r2SCAN meta-GGA gives rhombohedral BaF₆Sn [R3̄, #148] (+0.75% biaxial strain parallel to (0001)) a volume of 14.7 Å³/atom. Experimentally, CSi (F-43m) has a Poisson's ratio of 0.17 (β), a Vickers hardness of 2500 kgf/mm² (β, pressureless-sintered dense commercial ceramic), a longitudinal speed of sound of 11.2 km/s (cubic) and a Debye temperature of 1200 K (3C). Experimentally, CSi (phase not stated) has a transverse speed of sound of 7485 m/s (ceramic). DFT-LDA predicts that 3C-CSi [F4̄3m, #216] has a Poisson's ratio (Hill average) of 0.173, a Vickers hardness (empirical estimate) of 29.02 GPa, a longitudinal speed of sound in a polycrystal of 12.21 km/s, a transverse speed of sound in a polycrystal of 7.675 km/s and an elastic Debye temperature of 1160 K. GGA-PBE gives tetragonal Ca₂O₆SnTi [P4/mmm, #123] (at 6 gigapascals) a hole mass (harmonic mean over directions) of 1.169 m_e. PET-OMat-S (machine-learned potential) predicts that TaVN2 [P3m1] (-3% uniaxial strain along [0001]) has an energy relative to the unstrained cell of 17.31 meV/atom and a uniaxial stress, positive in tension of -17.43 GPa. RPBE gives tetragonal MgNb₂O₆Sr [P4/mmm, #123] (remark: doubtful: it includes the strain energy of another functional's geometry) a formation energy of -2.30 eV/atom. PET-MAD-S 1.6 (machine-learned potential) predicts that rhombohedral Ge₃Pb₄Sn [R3m, #160] has a bulk modulus of 42 GPa. GGA-PBEsol gives a sheet of MoO3 (-1.2% biaxial strain in its plane) an energy relative to the unstrained cell of 3.611 meV/atom and a mean in-plane stress, positive in tension of -2.267 N/m. GGA-PBE gives hexagonal C₂SiTi [P6₃mc, #186] a lowest optical phonon at the zone centre (negative if imaginary) of 81.86 cm⁻¹. GGA-PBE predicts that monoclinic S₇SeZr₄ [Pm, #6] (remark: doubtful) has an electron effective mass of 0.57 m_e. GGA-PBE gives monoclinic O₇SiSnY₂ [Cm, #8] (lattice parameters set to Y₂GeSiO₇ values) a calculated smallest direct gap of 3.913 eV. GFN1-xTB (tight binding) gives tetragonal PbSi₉ [I4̄, #82] a volume of 23.5 Å³/atom. r2SCAN meta-GGA gives monoclinic HfSi₈Ti₇ [Cm, #8] (ε_[010] = -0.8%, uniaxial) a density of states within about 0.4 eV of the Fermi level of 0.363 states/eV per atom, an energy relative to the unstrained cell of 0.783 meV/atom and a uniaxial stress, positive in tension of -1.807 GPa. HSE06@PBE gives monoclinic Mo₃S₅Se₃W [Pm, #6] (ε_[010] = +3%, uniaxial) a calculated smallest direct gap of 1.793 eV. PET-MAD-S 1.6 (machine-learned potential) predicts that rock-salt NTi (+0.8% biaxial strain parallel to (111)) has an energy relative to the unstrained cell of 1.624 meV/atom and a mean in-plane stress, positive in tension of 3.401 GPa. RPBE gives an ultrathin sheet of MoSe₃TeW (+0.75% in-plane uniaxial strain perpendicular to the shortest lattice vector) a hole mass (harmonic mean over directions) of 0.557 m_e. r2SCAN meta-GGA gives Pd2PSb2I [P21] a density of 7.559 g/cm³, a mean distance to the nearest neighbour of 2.603 Å, a lattice constant a of 6.435 Å, a lattice constant b of 6.443 Å, a lattice constant c of 6.542 Å and a β of the conventional cell of 95.85 °.